When a neutral Cu-on-Ni antisite defect in TiNi4Cu (F-43m, #216) (24-atom cell, chemical potentials of the pure elements) is calculated with HSE (remark: doubtful: it includes the strain energy of another functional's geometry), the formation energy E_f is 0.3 eV.
We ran SevenNet-l3i5 (machine-learned potential) on a neutral Ti vacancy (3-fold site) in Ti3SiN2 (P63/mmc, #194) (48-atom cell, chemical potentials of the pure elements) and found that its formation energy E_f is 3.2 eV.
We ran r²SCAN on the neutral O interstitial in rhombohedral sodium azide (in the nitrogen-rich limit, using a cell of 32 atoms) and found that its formation energy E_f is 0.1 eV.
When a neutral Sr-on-Ba antisite defect in BaSr2Mg (C2/m, #12) (32-atom cell, chemical potentials of the pure elements) is calculated with r²SCAN, the formation energy E_f is 0.1 eV.
When a neutral Cd vacancy (next to 2 S and 2 Se) in ordered CdS0.25Se0.75 (Amm2, #38) (32-atom cell, chemical potentials of the pure elements) is calculated with GGA-PBEsol, the formation energy E_f is 3.5 eV.
We ran vdW-DF2 on a neutral Sc-on-Te antisite (site 2 of 2) in Sc6Te3SeS2 (C2/m) (36-atom cell, from the pure elements) (remark: doubtful: it includes the strain energy of another functional's geometry) and found that its formation energy E_f is 4.2 eV.
When a neutral P-on-As antisite defect (next to 4 Ga) in InGa3P2As2 (P3m1, #156) (32-atom cell, chemical potentials of the pure elements) is calculated with GGA-PBEsol, the formation energy E_f is -0.1 eV.
When a neutral B vacancy in InAl2BAs4 (R3m, #160) (32-atom cell, chemical potentials of the pure elements) is calculated with MS-B86bl (remark: doubtful: it includes the strain energy of another functional's geometry), the formation energy E_f is -0.8 eV.
When a neutral Bi vacancy (next to 1 Se and 5 Te) in Bi3Sb3Se2Te7 (P1, #1) (30-atom cell, chemical potentials of the pure elements) is calculated with HSE06+D3(BJ) (remark: doubtful: it includes the strain energy of another functional's geometry), the formation energy E_f is 2.5 eV.
We ran HSE on a neutral Ba interstitial in BaRuSbO6 (P312) (27-atom cell, from the pure elements) (remark: doubtful: it includes the strain energy of another functional's geometry) and found that its formation energy E_f is -4.0 eV.
When the neutral C interstitial in W2Si (I4/mcm, #140) (in the silicon-rich limit, using a cell of 24 atoms) is calculated with r²SCAN, the formation energy E_f is 2.9 eV.
When neutral interstitial Pt in Mg3Y3PtCuAl (P3, #143) (27-atom cell, chemical potentials of the pure elements) is calculated with HSE (remark: doubtful: it includes the strain energy of another functional's geometry), the formation energy E_f is -1.3 eV.
When neutral interstitial Pt in Pt3In4 (R-3m, #166) (in the indium-rich limit, using a cell of 28 atoms) is calculated with r²SCAN, the formation energy E_f is 1.2 eV.
We ran r²SCAN on a neutral Si vacancy (site 4 of 4) in Co5Ni3Si4 (Pm, #6) (24-atom cell, chemical potentials of the pure elements) and found that its formation energy E_f is 2.0 eV.
When a neutral Cl vacancy in CsScCdCl6 (P312, #149) (27-atom cell, chemical potentials of the pure elements) is calculated with r2SCAN+D3(BJ) (remark: doubtful: the cell's symmetry or starting geometry may have kept it from a lower structure), the formation energy E_f is 4.2 eV.
When a neutral Cd interstitial in CdHg2Zn3S6 (P3m1) (48-atom cell, from the pure elements) is calculated with HSE (remark: doubtful: it includes the strain energy of another functional's geometry), the formation energy E_f is 1.4 eV.
We ran r2SCAN+SOC on a neutral Mg vacancy in MgTi2Rh3 (P4/mmm, #123) (24-atom cell, chemical potentials of the pure elements) and found that its formation energy E_f is 2.2 eV.
When neutral interstitial Al in CaPd4Al6 (P-6m2, #187) (33-atom cell, chemical potentials of the pure elements) is calculated with r²SCAN, the formation energy E_f is 1.2 eV.
When a neutral Cd vacancy (site 3 of 3) in Pb4Cd3SnSe8 (Pm, #6) (32-atom cell, chemical potentials of the pure elements) is calculated with r²SCAN, the formation energy E_f is 1.3 eV.
We ran r²SCAN on a neutral Nb vacancy (site 3 of 3) in TiNb5Mo6 (Immm, #71) (24-atom cell, chemical potentials of the pure elements) and found that its formation energy E_f is 4.6 eV.
When neutral interstitial Cs in Cs5HF4 (I4/m, #87) (30-atom cell, chemical potentials of the pure elements) is calculated with GGA-PBEsol, the formation energy E_f is 3.0 eV.
When a neutral Hf-on-Al antisite defect in Hf4AlC2Te (P-6m2, #187) (32-atom cell, chemical potentials of the pure elements) is calculated with revTPSS (remark: doubtful: it includes the strain energy of another functional's geometry), the formation energy E_f is 1.6 eV.
We ran PET-OMat-S (machine-learned potential) on a neutral Zn vacancy in Ir2Zn2B (P4/mbm, #127) (40-atom cell, chemical potentials of the pure elements) and found that its formation energy E_f is 1.0 eV.
We ran GGA-PBEsol on a neutral B vacancy in UBC (uranium borocarbide) (Cmcm, #63) (24-atom cell, chemical potentials of the pure elements) and found that its formation energy E_f is 3.2 eV.
When a neutral Sr vacancy in SrCuInS3 (Cmcm, #63) (36-atom cell, chemical potentials of the pure elements) is calculated with PET-MAD-S 1.6 (machine-learned potential), the formation energy E_f is 5.7 eV.
When a neutral Bi vacancy in InAu2Bi (Pm, #6) (24-atom cell, chemical potentials of the pure elements) is calculated with r²SCAN, the formation energy E_f is 0.7 eV.
When a neutral Fe-on-Pt antisite defect (next to 11 Fe and 1 Mn) in MnFe8Pt2Pd (Pm, #6) (24-atom cell, chemical potentials of the pure elements) is calculated with r²SCAN (remark: not the ground state; doubtful: it includes the strain energy of another functional's geometry), the formation energy E_f is 0.6 eV.
When a neutral O vacancy (site 3 of 4) in Mg7NiO8 (P4/mmm) (32-atom cell, from the pure elements) is calculated with r2SCAN+rVV10 (remark: doubtful: it includes the strain energy of another functional's geometry), the formation energy E_f is 7.5 eV.
We ran r2SCAN-L on a neutral Al-on-Y antisite in YInAlN3 (P21) (36-atom cell, from the pure elements) (remark: doubtful: it includes the strain energy of another functional's geometry) and found that its formation energy E_f is 1.2 eV.
When neutral interstitial O in Ba3FeBi2O9 (P-3m1, #164) (30-atom cell, chemical potentials of the pure elements) is calculated with r²SCAN, the formation energy E_f is 1.3 eV.
When a neutral Li-on-Hg antisite in Li2HgBr4 (I-42m) (35-atom cell, from the pure elements) is calculated with optB86b-vdW (remark: doubtful: it includes the strain energy of another functional's geometry), the formation energy E_f is -0.9 eV.
When a neutral Zr vacancy in a sheet of ZrVTe4 (36-atom cell, chemical potentials of the pure elements) is calculated with r2SCAN+rVV10 (remark: doubtful: it includes the strain energy of another functional's geometry), the formation energy E_f is 4.7 eV.